Calculated properties

hydroxyl-covered monoclinic HfO2(-111) with OH densities of 2.3 nm⁻² (terminal) and 2.3 nm⁻² (bridging), surface O atom (bonded to H and Hf, and to Si of the adsorbate; 0.6 Å above the adsorbate-free surface's top heavy atom) beside reacted SiMe3Cl (split into C3H9Si (on O) and Cl (on Hf)), surface concentration Γ = 0.76 nm⁻² | r²SCAN on r²SCAN+rVV10 geometries (remark: other products may be lower) | Q_Bader of O (ground state): -1.45 e | atoms-in-molecules (AIM) charge on O with the core vacancy present and its charge counted: -0.91 e
low quartz (O2Si), As dopant on a Si site adjacent to a Si vacancy defect, charge -3, atom: O with 1 As at 1.61 Å, 1.6 Å from the defect | r²SCAN | QTAIM atomic charge of O in the ground state: -1.01 e | defect-induced change in the Bader charge on oxygen: 0.61 e
alpha-Al2O3 (R-3c), vacancy of O next to a vacancy of O, charge -2 | r²SCAN (remark: leaves out electrons in basins with no nucleus) | avg. Bader charge (2 O sites, 3.4 Å from defect center): -1.69 e | avg. Bader charge (2 O sites, 3.9 Å from defect center): -1.71 e